compound	space group	system	theory	formation energy [eV]
NaSr2InBr6	R3	neutral Br vacancy (site 1 of 2), 30-atom cell, from the pure elements	r²SCAN	4.1